Calculated properties

Formula  Space group  Method  Result
Au2Ba8IrPt  P2/m, #10  r²SCAN  mean Bader basin volume V_Bader of Ba 42.6 Å^3; mean Bader basin volume V_Bader of Ir 49.1 Å^3; mean Bader basin volume V_Bader of Pt 49.3 Å^3; mean Bader basin volume V_Bader of Au 54.0 Å^3
F2Hg3S2  I2_13, #199  r²SCAN  mean Bader basin volume V_Bader of Hg 21.1 Å^3; mean Bader basin volume V_Bader of S 22.5 Å^3; mean Bader basin volume V_Bader of F 14.4 Å^3
Pu2Rb3Se6Ti  C2/m, #12  r2SCAN+rVV10  mean Bader basin volume V_Bader of Rb 28.1 Å^3; mean Bader basin volume V_Bader of Pu 21.8 Å^3; mean Bader basin volume V_Bader of Ti 11.5 Å^3; mean Bader basin volume V_Bader of Se 36.0 Å^3
BaCa2RhSr  P4/mmm, #123  r²SCAN  mean Bader basin volume V_Bader of Ba 36.2 Å^3; mean Bader basin volume V_Bader of Sr 53.1 Å^3; mean Bader basin volume V_Bader of Ca 24.6 Å^3; mean Bader basin volume V_Bader of Rh 60.6 Å^3
Ba2Au5Sb3  Ibam  r2SCAN+rVV10  mean Bader basin volume V_Bader of Ba 26.4 Å^3; mean Bader basin volume V_Bader of Au 25.4 Å^3; mean Bader basin volume V_Bader of Sb 25.3 Å^3
Na3Li2ReO6  C2/m  r²SCAN  mean Bader basin volume V_Bader of Na 7.5 Å^3; mean Bader basin volume V_Bader of Li 3.0 Å^3; mean Bader basin volume V_Bader of Re 8.6 Å^3; mean Bader basin volume V_Bader of O 14.5 Å^3
TiNbZn2  P4/mmm  r²SCAN  mean Bader basin volume V_Bader of Ti 11.2 Å^3; mean Bader basin volume V_Bader of Nb 17.5 Å^3; mean Bader basin volume V_Bader of Zn 16.6 Å^3
C11H8Cl4N3ORe  P-1, #2  r2SCAN+rVV10  mean Bader basin volume V_Bader of Re 11.8 Å^3; mean Bader basin volume V_Bader of C 10.0 Å^3; mean Bader basin volume V_Bader of O 17.6 Å^3; mean Bader basin volume V_Bader of N 11.7 Å^3; mean Bader basin volume V_Bader of H 6.1 Å^3; mean Bader basin volume V_Bader of Cl 30.0 Å^3
Ac3Li2Tl4  C2/m, #12  r²SCAN  mean Bader basin volume V_Bader of Li 4.2 Å^3; mean Bader basin volume V_Bader of Ac 31.6 Å^3; mean Bader basin volume V_Bader of Tl 42.6 Å^3
HgTiO3  R-3c  r²SCAN  mean Bader basin volume V_Bader of Hg 16.4 Å^3; mean Bader basin volume V_Bader of Ti 6.8 Å^3; mean Bader basin volume V_Bader of O 11.3 Å^3
MoTa6  C2/m, #12  r²SCAN  mean Bader basin volume V_Bader of Ta 17.6 Å^3; mean Bader basin volume V_Bader of Mo 18.2 Å^3
Cs2O4PuSr  P2/m, #10  r2SCAN+U  mean Bader basin volume V_Bader of Cs 30.6 Å^3; mean Bader basin volume V_Bader of Sr 17.3 Å^3; mean Bader basin volume V_Bader of Pu 17.1 Å^3; mean Bader basin volume V_Bader of O 16.2 Å^3
Au2InBi  R-3m  r²SCAN  mean Bader basin volume V_Bader of Au 25.9 Å^3; mean Bader basin volume V_Bader of In 19.0 Å^3; mean Bader basin volume V_Bader of Bi 25.1 Å^3
BPd3Pt  Imma, #74  r²SCAN  mean Bader basin volume V_Bader of Pd 15.4 Å^3; mean Bader basin volume V_Bader of Pt 17.4 Å^3; mean Bader basin volume V_Bader of B 5.3 Å^3
Ca3Zn4Sn4  Immm  r²SCAN  mean Bader basin volume V_Bader of Ca 15.1 Å^3; mean Bader basin volume V_Bader of Zn 19.0 Å^3; mean Bader basin volume V_Bader of Sn 33.5 Å^3
S8Ti4V  C2/m, #12  r²SCAN  mean Bader basin volume V_Bader of Ti 9.0 Å^3; mean Bader basin volume V_Bader of V 10.3 Å^3; mean Bader basin volume V_Bader of S 23.8 Å^3
Al3La2Pd5  Ibam, #72  r²SCAN  mean Bader basin volume V_Bader of La 21.5 Å^3; mean Bader basin volume V_Bader of Pd 24.7 Å^3; mean Bader basin volume V_Bader of Al 9.4 Å^3
IrMoTaZr  F-43m, #216  r²SCAN  mean Bader basin volume V_Bader of Zr 12.3 Å^3; mean Bader basin volume V_Bader of Ta 14.7 Å^3; mean Bader basin volume V_Bader of Mo 18.1 Å^3; mean Bader basin volume V_Bader of Ir 22.9 Å^3
BaPdSe3Zr  P2_1/m, #11  r2SCAN+rVV10  mean Bader basin volume V_Bader of Ba 26.0 Å^3; mean Bader basin volume V_Bader of Pd 19.4 Å^3; mean Bader basin volume V_Bader of Zr 13.5 Å^3; mean Bader basin volume V_Bader of Se 29.1 Å^3
RbLiAl2Cl8  R-3  r2SCAN+rVV10  mean Bader basin volume V_Bader of Rb 28.6 Å^3; mean Bader basin volume V_Bader of Li 3.8 Å^3; mean Bader basin volume V_Bader of Al 4.5 Å^3; mean Bader basin volume V_Bader of Cl 32.2 Å^3
C13H11IN2O4S  P-1, #2  r2SCAN+rVV10  mean Bader basin volume V_Bader of C 10.5 Å^3; mean Bader basin volume V_Bader of H 5.9 Å^3; mean Bader basin volume V_Bader of O 16.5 Å^3; mean Bader basin volume V_Bader of N 10.4 Å^3; mean Bader basin volume V_Bader of S 5.6 Å^3; mean Bader basin volume V_Bader of I 46.6 Å^3
Ti2GeH  I4/mcm  r²SCAN  mean Bader basin volume V_Bader of Ti 11.3 Å^3; mean Bader basin volume V_Bader of Ge 21.2 Å^3; mean Bader basin volume V_Bader of H 6.1 Å^3
Al2MoTi  P4/mmm, #123  r²SCAN  mean Bader basin volume V_Bader of Ti 10.7 Å^3; mean Bader basin volume V_Bader of Mo 22.3 Å^3; mean Bader basin volume V_Bader of Al 14.2 Å^3
GeSSc4Se2  P2/m, #10  r²SCAN  mean Bader basin volume V_Bader of Sc 11.3 Å^3; mean Bader basin volume V_Bader of Ge 29.5 Å^3; mean Bader basin volume V_Bader of Se 29.4 Å^3; mean Bader basin volume V_Bader of S 26.0 Å^3
IrNiSc2  P4/mmm, #123  r²SCAN  mean Bader basin volume V_Bader of Sc 10.1 Å^3; mean Bader basin volume V_Bader of Ni 18.9 Å^3; mean Bader basin volume V_Bader of Ir 25.6 Å^3
C26H30Cl2F2N4O2Pd  P-1, #2  r2SCAN+rVV10  mean Bader basin volume V_Bader of N 12.0 Å^3; mean Bader basin volume V_Bader of H 6.2 Å^3; mean Bader basin volume V_Bader of Pd 17.9 Å^3; mean Bader basin volume V_Bader of C 8.9 Å^3; mean Bader basin volume V_Bader of O 17.3 Å^3; mean Bader basin volume V_Bader of Cl 32.3 Å^3
Ge2SiTi6  P-62m, #189  r²SCAN  mean Bader basin volume V_Bader of Ti 12.1 Å^3; mean Bader basin volume V_Bader of Ge 24.3 Å^3; mean Bader basin volume V_Bader of Si 23.1 Å^3
Ag6In2Sr  P4/mmm, #123  r²SCAN  mean Bader basin volume V_Bader of Sr 21.4 Å^3; mean Bader basin volume V_Bader of Ag 20.5 Å^3; mean Bader basin volume V_Bader of In 26.9 Å^3
NpS3Ti  Pnma, #62  r²SCAN  mean Bader basin volume V_Bader of Np 19.7 Å^3; mean Bader basin volume V_Bader of Ti 9.4 Å^3; mean Bader basin volume V_Bader of S 22.5 Å^3
C30H24O4P2  P-1  r2SCAN+rVV10  mean Bader basin volume V_Bader of C 11.4 Å^3; mean Bader basin volume V_Bader of H 6.5 Å^3; mean Bader basin volume V_Bader of P 4.2 Å^3; mean Bader basin volume V_Bader of O 17.2 Å^3
quadruple perovskite Cu3Fe4GdO12  -  r2SCAN+U  mean Bader basin volume V_Bader of Gd 13.4 Å^3; mean Bader basin volume V_Bader of Cu 9.1 Å^3; mean Bader basin volume V_Bader of Fe 7.2 Å^3; mean Bader basin volume V_Bader of O 10.9 Å^3
LuNiZn4  P-6m2, #187  r²SCAN  mean Bader basin volume V_Bader of Lu 15.6 Å^3; mean Bader basin volume V_Bader of Ni 15.2 Å^3; mean Bader basin volume V_Bader of Zn 15.2 Å^3